a free-standing (100) film of 6 cation layers cut from polar orthorhombic (Pca21) Hf0.5Zr0.5O2, polar axis c, Hf and Zr in alternate planes, 1×2 cell, bare, doped with 1 Y for Hf and 1 interstitial H per 51 Å² cell, dopants in the middle layers | r2SCAN+rVV10 (remark: not checked against measurements; the doped film is only metastable; its sign can depend on which middle layer the dopants took) | dopant-induced change in the vacuum energy difference across the slab (surface with higher E$_{vac}$ before doping minus the opposite surface): -0.33 eV
Rh(111) + 24.1 O/nm² (adsorbed on the bare surface), reaction O(g) → O(surface), surface unit cell of 0.75 nm² | rev-vdW-DF2//r2SCAN+rVV10 (remark: r2SCAN+rVV10 missed its lab check; a rebuilt layer, which a real surface needn't reach; r2SCAN+rVV10's magnetism here may be an artefact) | mean energy of reaction for building up this coverage from zero: -4.38 eV
bare CoSi2(111), ending in a Si-Co-Si trilayer, ordered monolayer of the phosphonic acid C12H27O3P (R-PO(OH)2 → RPO3H* + ½ H2, R = dodecyl), surface density 4.1 molecules per nm², 2 in each cell | rev-vdW-DF2 (remark: not checked against measurements; a proton has passed between the heads, so the equation gives their average form; includes a rearrangement of the surface) | monolayer formation energy per molecule from the uncoated substrate and the vapor (negative values favorable): -2.97 eV | ΔE$_{rxn}$ per unit area (vs uncoated surface + gas, negative if exothermic): -12.2 eV/nm²
α-quartz SiO$_2$(0001) with 9.7 geminal silanols per nm² after substituting Cl for 6.3 OH per nm², one impact of a neutral 50 eV Ar atom, normal incidence, aimed 0.1 Å from the highest Si atom, on a line passing 1.97 Å from Cl 2.7 Å above the top and 1.32 Å from H 1.7 Å above the top, slab at 0 K, depth measured below the host's highest atom, negative above it | r2SCAN molecular dynamics (remark: the total energy wasn't well conserved; one trajectory, not a mean) | net potential-energy increase ΔE$_p$ after 0.8 fs: -0.01 eV | net potential-energy increase ΔE$_p$ after 5 fs: 0.08 eV | net potential-energy increase ΔE$_p$ after 9.2 fs: 0.52 eV | net potential-energy increase ΔE$_p$ after 13.4 fs: 1.87 eV | net potential-energy increase ΔE$_p$ after 17.7 fs: 3.48 eV | net potential-energy increase ΔE$_p$ after 22.1 fs: 2.98 eV
B1 titanium monocarbide, Nb$_{Ti}$ defect | DFT-r2SCAN (remark: not checked against measurements) | isotropic elastic dipole (positive for lattice expansion): 4.0 eV
ZrO$_2$ in the tetragonal P42/nmc phase with 3.12% silicon and 3.12% tin substitution on the cation sublattice, unstressed, disorder represented by a single Zr$_{30}$SiSnO$_{64}$ quasirandom cell | HSE06 on r2SCAN+rVV10 geometries (remark: not checked against measurements) | calculated bandgap (counting any defect levels): 5.62 eV
the reaction MoO2Br2* → MoOBr2* + O* on Mo(110) precovered with 14.3 Al per nm², 1.12 nm² cell | rev-vdW-DF2 (remark: this method missed its lab check on clean surfaces' barriers; an adsorbed state may be short-lived; it may split as it lands; the barrier may be far too high, as the top wasn't joined to the reactant; no saddle, as the path falls straight to the products) | maximum energy along the proposed reaction path, relative to the adsorbed reactant: 0.35 eV
monoclinic hafnia (P2$_1$/c), S$_{O}$-Lu$_{Hf}$ associate, O site (3 × Hf, 2.04–2.14 Å), q = +1 | DFT-r2SCAN (remark: such values missed their lab check) | O 1s E$_B$(defective) − E$_B$(pristine) in the initial-state picture for an atom 1.8 Å from the defect centre: 2.24 eV | initial-state O 1s core-level binding-energy shift relative to the perfect crystal (single atom 2.3 Å from the defect center, lower value of the 2 inequivalent sites at that distance): 0.12 eV | initial-state ΔE$_B$(O 1s) w.r.t. perfect crystal (one atom at r = 2.3 Å from defect center, higher-valued of 2 site types at this r): 0.21 eV | O 1s E$_B$(defective) − E$_B$(pristine) in the initial-state picture for an atom 2.9 Å from the defect centre: 0.20 eV | O 1s E$_B$(defective) − E$_B$(pristine), initial state only, single atom, 3rd highest value of 3 kinds of site at 3.2 Å from the defect centre: 0.01 eV | initial-state ΔE$_B$(O 1s) w.r.t. perfect crystal (one atom at r = 3.2 Å from defect center, 2nd highest value of 3 site types at this r): 0.18 eV
a Ge dangling bond (backed by three O) with added H near the interface of GeO2 on Ge(111), 5.9 Å into the amorphous GeO2 from interface 2 | DFT-HSE06 (remark: one site in one model) | M$_{tot}$ (spin) for charge state 0: 0.00 Bohr magnetons
a-MgSiO$_3$, reaction Si-O + HCl → Si-Cl + H-O of one molecule with one Si-O bond, local environment of one typical 1.73 Å bond: 4 O around the attacked Si, 2 Si and 1 Mg around the leaving O, whose remaining bonds make 120° and 132° with that bond | PBE0-D3(BJ) on r2SCAN+rVV10 geometries (remark: a learned potential made the glass) | calculated E$_g$ (Γ point, unreacted cell without the molecule): 6.18 eV
BN in the cubic F-43m structure with 1.56% of the N atoms replaced by S (1.3×10²¹ cm⁻³), periodic dopants in the neutral charge state, lattice vectors of the r2SCAN-relaxed undoped host, spin-orbit effects omitted | HSE06 on r2SCAN geometries (remark: this method missed its lab check) | calculated energy gap change of the dopant-free host with an equal number of excess electrons in a homogeneous neutralizing background: -0.063 eV | optical effective mass of the undoped host with the same number of electrons added in a jellium background: 0.400 m0 | unscreened plasma frequency of the undoped host with the same number of electrons in a jellium background: 2.14 eV
tantalum at the (001) twist boundary (Σ5) of fcc copper, substituted for Cu, areal solute concentration 1.56 atoms/nm² | PBEsol + Landauer transport (remark: the same calculation in r2SCAN missed its lab check on pure metals' clean boundaries; may not be converged) | excess specific resistance relative to the clean boundary: 0.36 fΩ m² | specific resistance: 0.520 fΩ m² | mean electron reflectivity: 36.6 % | conductance per area from the Landauer formula: 0.7037 ×10¹⁵ S/m²
amorphous InGaZnO$_4$, Zn atom (bonded to 3 O; to 4 O without the defect; 1.71 Å from the defect) at an O vacancy holding one H (charge -1; as H on metal; the missing O was bonded to 1 In, 2 Ga and 1 Zn; nearest metals Ga at 1.5 Å, Zn at 1.7 Å, In at 2.4 Å, Ga at 2.5 Å and Ga at 2.9 Å) | DFT-r2SCAN (remark: not checked against measurements; a learned potential made the glass; it may ionize in a larger cell; metals trap two of the electrons, and in HSE06 such forms are almost never as stable as charge +1; without the cell's charged background, about 0.2 eV higher per unit of positive charge; with the core hole its sign may differ) | initial-state Zn 1s core-level shift (CLS) from the mean Zn binding energy in the defect-free film: 0.49 eV | initial-state chemical shift of the Zn 1s XPS binding energy from the same atom's defect-free value: 0.53 eV
hexagonal germania, Be$_{Ge}$ defect | DD-RSH-CAM | emission FWHM at 300 K for electron capture in charge state 0: 0.83 eV
a shorted capacitor of tetragonal (P4mm) PbZr0.5Ti0.5O3 (001) between Ag(001) electrodes, 16 cation planes thick, ending in (Zr,Ti)O2 below and PbO above, ordered alloy, fcc Ag strained to fit the film, single domain, polarized toward the top interface | r2SCAN+rVV10 (remark: not checked against measurements; sensitive to the k-mesh) | out-of-plane electric field in the film (negative when opposite to the polarization): -2.3 MV/cm
α-aluminum oxide, Zn$_{Al}$-N$_{O}$ associate, charge state 0, total spin 1, approximate point group C1 | r2SCAN on HSE06 geometries (remark: such values missed their lab check; not corrected for spin contamination) | spin-spin dipolar zero-field splitting parameter D: 38401 MHz | magnitude of the zero-field splitting parameter E (spin-spin contribution only): 774 MHz
ruthenium (0001) bearing a complete H adlayer in the fcc positions, N atom (in C12H31MoN4, which has no bond to the surface; bonded to C and Mo; one of 2 alike) of reacted Mo(NtBu)2(NMe2)2 (turned into C12H31MoN4 (with H from the slab, with no bond to the surface)), θ = 0.63 nm⁻² | PBEsol ΔSCF on r2SCAN+rVV10 geometries (remark: its lab check passed, but had no case like this; other products may be lower; a charge-transfer final state, so the main line may lie higher) | N 1s BE (vs. E$_F$, one-point calibration to experiment): 397.82 eV
BN (F-43m), Pb on B's site, in the growth that favours it most, with chemical potentials relative to the elements of 0 eV for Pb and -1.6 eV for B | r2SCAN with HSE06 band edges (remark: not converged with the cell's size; not checked against measurements) | defect formation energy of the +1 charge state for E$_F$ at the valence band edge: 10.14 eV | formation energy (E$_F$ = E$_g$/2): 13.03 eV
Ruddlesden-Popper Ba4Zr3O10, (001) film at +2% biaxial strain, space group Cmce, the ideal Ruddlesden-Popper cell's axes a ≤ b, single domain at 0 K and fixed strain | DFT-PBEsol (remark: not checked against measurements; its symmetry isn't settled) | lowest eigenvalue of ε(0): 26.1 | middle eigenvalue of ε$_{static}$: 81.8 | max. principal static k-value: 212
Au_2 cluster supported on bare rutile TiO$_2$(110), non-reacted adsorption configuration | HSE06+D3(BJ)//r2SCAN+rVV10 (remark: the same calculation in r2SCAN+rVV10 missed its lab check; depends on the slab's thickness) | energy change on going from the flat-lying to the heaped or upright form: 0.73 eV
bilayer of α-In2Se3-type Al2Se3 (fourfold side up) on α-In2Se3-type Al2Se3 (fourfold side down) in AbBcA BcAaB stacking, stacking listed bottom to top, anions in uppercase | rev-vdW-DF2 with spin-orbit coupling (remark: not checked against measurements) | calculated bandgap: 1.53 eV
hydroxylated m-ZrO$_2$(001) at a bridging OH coverage of 7.5 nm⁻², C atom (in C7H12HfNO; bonded to 3 H and N; one of 2 alike) of the adsorbed product of the step O-Hf(C5H5)(NMe2)2* + H2O → O-Hf(C5H5)(NMe2)(OH)* + HNMe2 (earlier: HfCp(NMe2)3 binds at O-H and loses NMe2 as HNMe2), θ = 0.93 nm⁻² | r2SCAN+rVV10 (remark: the product may have lower forms) | minimum C–H bond length: 1.09 Å | longest C-H bond distance: 1.10 Å | r(C-N): 1.45 Å | height above the topmost non-hydrogen atom of the adsorbate-free surface: 2.9 Å
wurtzite aluminum nitride, Ta$_{Al}$ defect, charge state +1, 1 unpaired electron, free-carrier scattering neglected, defect concentration 1 × 10²⁰ cm⁻³ | HSE06 (partly with r2SCAN force constants) + T-matrix and Boltzmann transport (remark: the same calculation in r2SCAN missed its lab check on dopants that give free carriers; the defect's scattering is probably a little low; leaves out scattering by the defect's spin or reorientation; from a small supercell, whose images affect the defect strongly; the force constants are rough) | defect contribution to the mean phonon scattering rate at 2 THz: 39 ns⁻¹ | defect contribution to the mean phonon scattering rate at 3 THz: 270 ns⁻¹ | defect contribution to the mean phonon scattering rate at 4 THz: 190 ns⁻¹ | defect contribution to the mean phonon scattering rate at 6 THz: 85 ns⁻¹ | defect contribution to the mean phonon scattering rate at 8 THz: 97 ns⁻¹ | defect contribution to the mean phonon scattering rate at 12 THz: 100 ns⁻¹
MoO$_2$Br$_2$ on CH$_3$-covered, Si-terminated Mo$_3$Si(110) (CH$_3$ coverage 7.4 nm⁻²), 1.35 nm² surface supercell | r2SCAN+rVV10//rev-vdW-DF2 (remark: the same calculation in rev-vdW-DF2 missed its lab check on clean surfaces; the surface itself rearranges; the layer rearranges into a higher form than its reference, and a lower one may exist; it may split as it lands; the layer has a lower arrangement that the search missed) | adsorption energy penalty vs. the clean surface (positive = weaker binding): 2.80 eV
gaseous CoMe(CO)2, name: dicarbonyl(methyl)cobalt | G0W0@ωB97X-D3(BJ)//ωB97X-D3(BJ) (remark: not checked against measurements) | binding energy of occupied level 13, counted from the highest, with levels of like energy grouped: 12.8 eV | binding energy of occupied level 14, counted from the highest, with levels of like energy grouped: 15.2 eV | binding energy of occupied level 15, counted from the highest, with levels of like energy grouped: 15.6 eV | binding energy of occupied level 16, counted from the highest, with levels of like energy grouped: 16.6 eV | binding energy of occupied level 17, counted from the highest, with levels of like energy grouped: 16.8 eV | binding energy of occupied level 18, counted from the highest, with levels of like energy grouped: 19.7 eV
W on Ga's site with added H near the interface of amorphous Al2O3 on β-Ga2O3(-201), depth 2.3 Å in β-Ga$_2$O$_3$ (from interface 1) | HISS (remark: one site in one model; the passivant doesn't stay bonded at the defect; its depth differs with its charge; not checked against measurements) | thermodynamic transition level ε(+4/+3) relative to the β-Ga$_2$O$_3$ VBM: 2.71 eV | thermodynamic transition level ε(+3/+2) relative to the β-Ga$_2$O$_3$ VBM: 3.54 eV | thermodynamic transition level ε(+2/0) relative to the β-Ga$_2$O$_3$ VBM: 5.06 eV
hydroxyl-terminated bixbyite In$_2$O$_3$(111) with 3.4 bridging OH groups per square nanometer, In atom (in C2H6InO; bonded to O and C, and to 2 O of the surface) of the adsorbed product of the step O-InMe2* + H2O2 → O-InMe(OMe)* + H2O (earlier: InMe3 binds at O-H and loses Me as CH4), θ = 0.56 nm⁻² | r2SCAN ΔSCF on r2SCAN+rVV10 geometries (remark: not checked against measurements; the product may have lower forms) | In 3d5/2 binding energy shift relative to In bonded to 3 C in gas-phase trimethylindium: -1.28 eV | initial-state core-level binding-energy shift of In 3d5/2 relative to In bonded to 3 C in TMI gas: -0.28 eV | core-hole screening contribution to the In 3d5/2 BE shift, referenced to In bonded to 3 C in gaseous TMI: -1.00 eV
gas-phase ligand exchange via proton transfer IrF$_6$ + CH$_3$C(O)OH → Ir(CH$_3$C(O)O)F$_5$ + HF | transition-state theory with Eckart tunneling on ωB97M-V//ωB97X-D3(BJ) (remark: this method missed its lab check on rates; strong spin-orbit coupling is left out) | decadic logarithm of the reaction rate constant in cm³ per molecule per second at 100 °C in the high-pressure limit: -27.6 | decadic logarithm of the reaction rate constant in cm³ per molecule per second at 200 °C in the high-pressure limit: -24.4 | decadic logarithm of the reaction rate constant in cm³ per molecule per second at 300 °C in the high-pressure limit: -22.3 | decadic logarithm of the reaction rate constant in cm³ per molecule per second at 400 °C in the high-pressure limit: -20.8
bare GaAs(110), surface As atom (bonded to 3 Ga, and to Mo of the adsorbate; 0.2 Å below the adsorbate-free surface's top heavy atom) beside intact adsorbed MoF6, coverage 0.74 per nm² | PBEsol ΔSCF on r2SCAN+rVV10 geometries (remark: its lab check passed, but had no case like this; its calibration, in a metal, may not carry over) | As 3d5/2 binding energy (referenced to the vacuum level of the adsorbate-free surface, calibrated to one measured line): 45.96 eV
amorphous Al$_2$O$_3$ film with Mo(110) top and bottom electrodes and 6.2 × 10¹⁴ cm⁻² of extra oxygen, O atom (bonded to 2 Al at 1.70 to 1.72 Å with an angle of 142°; 3.1 Å from the defect's centre; 2.7 Å into the amorphous Al2O3 from the electrode's outer plane) at Si on Mo's site (0.3 Å into the electrode from the electrode's outer plane) in a stack | PBEsol ΔSCF on r2SCAN geometries (remark: atoms' shifts narrowly missed their lab check; one small model of the interface; the stack has a lower, rebuilt form; the shift's zero is unsure by a few tenths of an eV) | O 1s binding energy minus its average over sites 3 to 5.5 Å from the metal in amorphous Al$_2$O$_3$ without the defect: -1.62 eV | frozen-orbital (initial-state) contribution to the O 1s BE shift relative to the mean line of defect-free amorphous Al$_2$O$_3$ at 3–5.5 Å from the metal: -1.37 eV | screening part of the O 1s XPS chemical shift, measured from the mean line position 3–5.5 Å away from the metal in amorphous Al$_2$O$_3$ with the defect absent: -0.25 eV
SiO$_2$/Ge(001) interface with a nearby oxygen vacancy, 0.7 Å deep in the a-SiO$_2$ layer measured from interface 2, bonded to 1 Ge and 1 Si | HISS (remark: one site in one model; one charge is only metastable; the same calculation in HSE06 missed its lab check) | E$_t$ − E$_v$ (+2/+1), Ge: -0.22 eV | E$_t$ − E$_v$ (+2/0), Ge: -0.87 eV | E$_t$ − E$_v$ (+1/0), Ge: -1.52 eV
a single Pt adatom on Ta(110) under 1.5% of biaxial compression | RPBE (remark: the same calculation in r2SCAN+rVV10 missed its lab check on metal adatoms) | E$_{ads}$ (vs. isolated atom, negative = bound): -6.537 eV